| compound | system | functional | remark | result |
|---|---|---|---|---|
| a-TiO<sub>2</sub> with an OH site density of 4.1 sites/nm² | reaction O-H* + Ru(EtCp)2 → O-Ru(EtCp)* + EtCpH (Ru(EtCp)2 = bis(ethylcyclopentadienyl)ruthenium) at a full inhibitor layer of butanethiol (bound by BuSH + OH* → C4H9S* + H2O; 2.7 per nm²), 1.46 nm² supercell | r2SCAN+rVV10 | not checked against measurements; one patch of a glass that a learned potential made; the separated products may be too high | ΔE, separated reactants → separated products 1.87 eV |
| amorphous Si<sub>3</sub>N<sub>4</sub> with surface densities of 4.3 NH<sub>2</sub> and 4.3 NH per nm² | reaction C3H7Cl2Si* + H2O → C3H8Cl2OSi + H* at a full inhibitor layer of trichloro(propyl)silane (bound by Si(nPr)Cl3 + H* → SiC3H7Cl2* + HCl; 2.6 per nm²), 1.16 nm² supercell | HSE06-D3(BJ)//r2SCAN+rVV10 | r2SCAN+rVV10 missed its lab check on layers' densities and losses; its edge-sharing tetrahedra may be unusually reactive; one patch of a glass that a learned potential made; the slab has a lower form | ΔE<sub>r</sub> for forming the adsorbed products from the non-interacting reactants -0.48 eV; ΔE, separated reactants → separated products 0.38 eV; byproduct desorption energy, E<sub>des</sub> 0.86 eV |
| clean (110) facet of Mo | reaction Mo(PhEt)2 → Mo(PhEt)* + PhEt* (Mo(PhEt)2 = bis(ethylbenzene)molybdenum) at a full inhibitor layer of acetylacetone (enol) (bound by Hacac → C5H7O2* + ½ H2; 3.3 per nm²), less one molecule per cell,, 1.54 nm² supercell | optB88-vdW//r2SCAN+rVV10 | not checked against measurements; a spectator ligand has slipped on or left its metal; other bonds change too | ΔE<sub>r</sub> for forming the adsorbed products from the non-interacting reactants -0.98 eV |
| clean (0001) facet of Ru | reaction RuO4 → RuO3* + O* at a full inhibitor layer of 2,2,6,6-tetramethyl-3,5-heptanedione (enol) (bound by Hthd → C11H19O2* + ½ H2; 1.9 per nm²), 1.57 nm² supercell | r2SCAN+rVV10 | not checked against measurements; other bonds change too; the inhibitors move aside, over an unknown barrier | ΔE<sub>r</sub> for forming the adsorbed products from the non-interacting reactants -5.92 eV |
| BSG dielectric containing four boron atoms per 15 silicon atoms (represented by Si<sub>30</sub>B<sub>8</sub>O<sub>72</sub>) | reaction B-O + HF → B-F + H-O of one molecule with one B-O bond, at one 1.37 Å bond between the attacked B (bonded to 3 O) and the leaving O (bonded to 1 B and 1 Si, bond angle 125°), selected for its low transition state | PBE0-D3(BJ) on r2SCAN+rVV10 geometries | the same calculation in r2SCAN+rVV10 missed its lab check on reaction energies; the glass is a bond-switching model; the attacked bond doesn't fully break | energy of the product minus that of the free molecule plus the empty glass -0.35 eV |
| Si(111) covered by 1 ML H (one per top Si atom) | etch step (*Si)3SiBr + Br(g) → (*Si)2SiBr2 + *Si• (Br• breaking the Si-Si back bond), 1.15 nm² surface cell | HSE06-D3(BJ)//r2SCAN+rVV10 | not checked against measurements; its electronic state is in doubt; without the halogen atom's spin-orbit coupling | reaction energy from the separated reactants to the product -0.45 eV |
| reaction RhCp(CO)* → Rh(CO)* + (Cp)* on Rh(111) | - | optB88-vdW//rev-vdW-DF2 | this method puts whole depositions too far uphill | reaction energy for separately adsorbed reactants and products -0.09 eV |
| AlBr<sub>2</sub>I* ⟶ AlBr<sub>2</sub>* + I* at the Al-terminated (110) facet of γ-phase TiAl | - | RPBE//rev-vdW-DF2 | this method puts whole depositions too far uphill | reaction energy for separately adsorbed reactants and products -0.09 eV |
| NH<sub>2</sub>/NH<sub>3</sub>-terminated AlN(0001), with NH<sub>2</sub> on 3/4 and NH<sub>3</sub> on 1/4 of the topmost Al atoms | reaction N-H* + Mo(NMe2)4 → N-Mo(NMe2)3* + HNMe2 (Mo(NMe2)4 = tetrakis(dimethylamido)molybdenum), 1.00 nm² supercell | r2SCAN+rVV10 | not checked against measurements; a structure isn't fully relaxed; the polar slab has an unscreened field | ΔE, separated reactants → separated products -0.29 eV |
| WCl<sub>6</sub>* + Si* → WCl<sub>5</sub>* + SiCl* on Si-terminated tetragonal WSi<sub>2</sub>(112) | - | rev-vdW-DF2 | this method puts whole depositions too far uphill | reaction energy for separately adsorbed reactants and products -1.02 eV |
| a-SiO<sub>2</sub> with an OH site density of 4.1 sites/nm² | reaction [C4H10O3P]* + Mo(CO)6 → [C4H10O3P]Mo(CO)5* + CO at a full inhibitor layer of butylphosphonic acid (bound by BuPO3H2 + OH* → PC4H10O3* + H2O; 3.4 per nm²), less one molecule per cell,, 1.45 nm² supercell | ωB97M-V//r2SCAN+rVV10 | not checked against measurements; one patch of a glass that a learned potential made; the slab has a lower form | ΔE<sub>r</sub> for forming the adsorbed products from the non-interacting reactants -0.22 eV |
| CH<sub>3</sub>C(CH)(CH<sub>3</sub>)NH<sub>2</sub>(ads) → CH<sub>3</sub>C(C)(CH<sub>3</sub>)NH<sub>2</sub>(ads) + H(ads) on the Ir(111) surface | - | optB88-vdW//rev-vdW-DF2 | not checked against measurements | reaction energy for separately adsorbed reactants and products -0.09 eV |
| m-ZrO<sub>2</sub>(-111) hydroxylated with 4.5 bridging OH nm⁻² | reaction O-H* + MoCl5 → O-MoCl4* + HCl at a full inhibitor layer of butanethiol (bound by BuSH + OH* → C4H9S* + H2O; 3.0 per nm²), 1.33 nm² supercell | rev-vdW-DF2//r2SCAN+rVV10 | not checked against measurements | ΔE, separated reactants → separated products -0.86 eV |
| reaction dmap* → CH3CHCH2N(CH3)CH3* + O* on Ni/Si-terminated NiSi(111) | dmap: 1-dimethylamino-2-propoxide | optB88-vdW//rev-vdW-DF2 | not checked against measurements | reaction energy for separately adsorbed reactants and products -1.21 eV |
| reaction Mo((CH3)3CN)2(N(CH3)2)2(NH3)* → Mo((CH3)3CN)2(N(CH3)2)2* + NH3* on Mo/N-terminated β-Mo2N(001) | - | r2SCAN+rVV10//rev-vdW-DF2 | this method puts whole depositions too far uphill; the program warned about an electronic state | reaction energy for separately adsorbed reactants and products -0.84 eV |
| surface decomposition of SiFI3* to SiI3* + F* on the Si termination of NbSi2(10-12) | - | RPBE//rev-vdW-DF2 | not checked against measurements | reaction energy for separately adsorbed reactants and products -0.69 eV |
| PF<sub>2</sub>* ⟶ PF* + F* at the Si-terminated (011) facet of RhSi (MnP structure type, lattice constants b < a < c) | - | rev-vdW-DF2 | not checked against measurements | reaction energy for separately adsorbed reactants and products -1.08 eV |
| clean (111) facet of Cu | reaction HfCp(NMe2)3 → C11H22HfN3* + H* (by C-H scission; HfCp(NMe2)3 = (cyclopentadienyl)tris(dimethylamido)hafnium) at a full inhibitor layer of hexafluoroacetylacetone (enol) (bound by Hhfac → C5HO2F6* + ½ H2; 2.7 per nm²), 1.48 nm² supercell | rev-vdW-DF2//r2SCAN+rVV10 | not checked against measurements; a product has no bond to the surface, and might desorb; the inhibitors move aside, over an unknown barrier | ΔE<sub>r</sub> for forming the adsorbed products from the non-interacting reactants -0.28 eV |
| SiHCl<sub>3</sub>(ads) → SiHCl<sub>2</sub>(ads) + Cl(ads) on C54-TiSi<sub>2</sub>(131) (Si/Ti termination, a < b < c) | - | r2SCAN+rVV10//rev-vdW-DF2 | not checked against measurements | reaction energy for separately adsorbed reactants and products -2.09 eV |
| SiCl<sub>3</sub> transfer from adsorbed cyclo[CH(SiCl<sub>3</sub>)CHCHCHCH] to the Si-terminated IrSi(011) surface (indexed with b < a < c) to leave adsorbed Cp | - | RPBE//rev-vdW-DF2 | not checked against measurements | reaction energy for separately adsorbed reactants and products -0.30 eV |
| organosilicate glass (SiCOH) in porous form (methyl:Si = 2:3, cell formula Si<sub>27</sub>C<sub>18</sub>O<sub>45</sub>H<sub>54</sub>) | reaction Si-O + H2O → Si-OH + H-O of one molecule with one Si-O bond, single typical site: bond length 1.63 Å, Si under attack with 3 O and 1 C neighbors, departing O with 2 Si neighbors and a bond angle of 133° | rev-vdW-DF2 on r2SCAN+rVV10 geometries | the same calculation in r2SCAN+rVV10 missed its lab check on reaction energies; the glass is a bond-switching model | energy of the product minus that of the free molecule plus the empty glass 0.03 eV |
| bare W(110) | reaction Hf(OiPr)4 → C12H27HfO4* + H* (by C-H scission; Hf(OiPr)4 = tetraisopropoxohafnium) at a full inhibitor layer of (dimethylamino)trimethylsilane (bound by SiMe3(NMe2) → SiC5H14N* + ½ H2; 2.0 per nm²), 1.48 nm² cell | r2SCAN+rVV10 | not checked against measurements; the inhibitors move aside, over an unknown barrier | ΔE<sub>r</sub> for forming the adsorbed products from the non-interacting reactants -0.39 eV |
| HCHO(a) → HCO(a) + H(a) on HfN(100)-Hf/N | - | RPBE//rev-vdW-DF2 | not checked against measurements; the program warned about an electronic state | reaction energy for separately adsorbed reactants and products 0.57 eV |
| amorphous WO<sub>3</sub>, OH coverage 4.1 nm⁻² (native WOx model) | reaction Hf(NO3)4 → Hf(NO3)3* + NO3*, 1.46 nm² supercell | rev-vdW-DF2//r2SCAN+rVV10 | not checked against measurements; one patch of a glass that a learned potential made | ΔE, separated reactants → adsorbed products, annealed surface -1.05 eV |